{"formula": "Al1 In1 Se3", "sg": "P6_3/mmc", "xc": "DFT (PBE)", "remark": "doubtful", "DOS within ~0.2 eV of E_F [states/eV per atom]": 0.019}
{"formula": "Au1 Co2 Cu1 Sn2", "sg": "P-3m1", "xc": "r2SCAN meta-GGA", "theoretical band-gap energy [eV]": 0.0}
{"formula": "CdCl2-type NiCl2", "sg": "R-3m", "case": "+2% biaxial strain in the (0001) plane", "xc": "LDA (VWN)", "largest local spin magnetic moment μ_spin [Bohr magnetons]": 1.421, "experimental value": "unstrained NiCl2 (CdCl2 type, R-3m): ordered moment 2.11 μB (for Ni)"}
{"formula": "S1 Te3 W2", "sg": "P-3m1", "xc": "rev-vdW-DF2", "crystallographic density D_x [g/cm3]": 9.256, "mean nearest-neighbour (NN) spacing [Å]": 2.638, "lattice parameter a [Å]": 3.438, "unit cell dimension c [Å]": 27.42, "average of the 6 shortest interatomic distances from the W site [Å]": 2.661}
{"formula": "As2 Ga3 P1", "sg": "P3m1", "case": "constrained to the Al3PAs2 lattice", "xc": "DFT (PBE)", "bulk modulus B_0 [GPa]": 68}
{"formula": "F6 Fe1 K2 Mn1", "sg": "P2_1/m", "xc": "PBE+U", "lattice parameter a [Å]": 5.933, "length of lattice vector b [Å]": 8.486, "unit cell dimension c [Å]": 5.960, "lattice parameter β (conventional cell) [deg]": 91.00}
{"formula": "Ca2Cu6P5", "sg": "I4/mmm", "case": "+2% biaxial strain in the (001) plane", "xc": "DFT (PBE)", "remark": "doubtful", "lattice strain perpendicular to the (001) planes [%]": -1.549}
{"formula": "TiWS3Te", "sg": "P3m1", "xc": "PBE+D3(BJ)", "DOS within ~0.2 eV of E_F [states/eV per atom]": 0.589, "spin polarization around the Fermi energy [%]": 39.98, "largest local spin magnetic moment μ_spin [Bohr magnetons]": 0.265}
{"formula": "CdZn2O3", "sg": "Cm", "case": "+2.25% uniaxial strain along [100]", "xc": "HSE06@PBE", "theoretical smallest direct gap [eV]": 1.725}
{"formula": "SrAgSi3", "sg": "I4mm", "xc": "DFT (PBE)", "average volume per atom [Å3/atom]": 20}
{"formula": "Cl1 N1 Zr1", "case": "sheet, uniaxially strained in-plane by +1.5%, normal to a shortest lattice vector, remaining dimensions unchanged", "xc": "r2SCAN meta-GGA", "ΔE vs. the undeformed cell [meV/atom]": 1.832, "uniaxial stress (tension positive) [N/m]": 2.268}
{"formula": "As1 Ge2 P1", "case": "sheet, in-plane strain: +4.5%, biaxial", "xc": "SevenNet-0 (machine-learned potential)", "ΔE vs. the undeformed cell [meV/atom]": 19.31, "mean in-plane 2D stress (positive = tensile) [N/m]": 1.910}